Calculated properties

We ran HSE06 on a Si-on-O substitution (SiO) in monoclinic Ga2O3 (4i Wyckoff site, 3 Ga neighbours, mean distance 1.87 Å) and found that its q_max (stable charge states) is 6 e. When a P-on-Sn substitution (PSn) in ordered inverse spinel O4SnZn2 (P4122) is calculated with HSE06 (remark: this method missed its lab check), the q_max (stable charge states) is 1 e and the lower end of the stable charge-state range is 0.00 e. When Au at an interstitial site (Au(i)) in monoclinic As2Se3 (P21/c) is calculated with DD-RSH-CAM (remark: a lower state may be missing; a charge may not be stable; this method missed its lab check), the q_max (stable charge states) is 3 e. When a P-on-O substitution (PO) in OZn is calculated with r2SCAN with HSE06 band edges (remark: a further charge may be stable; this method missed its lab check), the q_max (stable charge states) is 5 e and the lower end of the stable charge-state range is -1 e. We ran DD-RSH-CAM on a Bi-on-P substitution (BiP) in cubic Al3InP4 (P-43m) (ordered phase of the alloy) and found that its q_max (stable charge states) is 1 e and its lower end of the stable charge-state range is 0.00 e. We ran DD-RSH-CAM on a Ni-on-Si substitution (NiSi) in tetragonal O4SiZr (I41/amd) (remark: the carriers may be the host's own; a charge may not be stable; this method missed its lab check) and found that its q_max (stable charge states) is 2 e. When Ni on Ta's site in ferroelectric LiTaO3 (R3c) is calculated with r2SCAN with HSE06 band edges (remark: a further charge may be stable; the carriers may be the host's own; a charge may not be stable; this method missed its lab check), the q_max (stable charge states) is 3 e. We ran HSE06 on a Br substitutional on As in ordered AlSb0.125As0.875 (F-43m, no. 216) (site 24g of an ordered alloy, 4 Al neighbours, ⟨d⟩ = 2.47 Å) and found that its q_max (stable charge states) is 2 e and its lower end of the stable charge-state range is 0.00 e. We ran DD-RSH-CAM on a Ti-on-Sb substitution (TiSb) in monoclinic BiSbTe3 (P2/m) (ordered phase of the alloy) (remark: a charge may not be stable; this method missed its lab check) and found that its q_max (stable charge states) is 0.00 e and its lower end of the stable charge-state range is -1 e. We ran r2SCAN+rVV10 with HSE06 band edges on a Be-on-Ge substitution (BeGe) in triclinic Ge4S3Se (P-1) (ordered compound, not a random alloy, Wyckoff site 2i, 3 × S at d_avg = 2.44 Å) (remark: a lower state may be missing; a charge may not be stable; a further charge may be stable) and found that its q_max (stable charge states) is 0.00 e and its lower end of the stable charge-state range is -2 e. When Pb on As's site in α-As2Te3 (C2/m) (on the 4i site with 3 Te neighbours at a mean 2.67 Å) is calculated with HSE06 (remark: a charge may not be stable; a further charge may be stable; this method missed its lab check), the q_max (stable charge states) is 1 e and the lower end of the stable charge-state range is -1 e. We ran DD-RSH-CAM on a Ge-on-Zn substitution (GeZn) in tetragonal MgSe2Zn (P-4m2) (ordered phase of the alloy) and found that its q_max (stable charge states) is 2 e and its lower end of the stable charge-state range is 0.00 e. We ran DD-RSH-CAM on N on Se's site in Zn4SeS3 (P-43m) (an ordered alloy) (remark: a charge may not be stable; a lower state may be missing; a further charge may be stable; this method missed its lab check) and found that its q_max (stable charge states) is 2 e. We ran DD-RSH-CAM on a Si-on-As substitution (SiAs) in cubic AlAs8Ga7 (F-43m) (ordered alloy, 16e Wyckoff site, 4-fold Ga coordination, average bond length 2.46 Å) (remark: this method missed its lab check) and found that its q_max (stable charge states) is 0.00 e and its lower end of the stable charge-state range is -1 e.